Simulation summary

orthorhombic PtAg in Pmmn, no. 59, 2/2 SL by DFT (PBEsol) -> mean distance from Ag to its 12 nearest neighbours 2.821 Å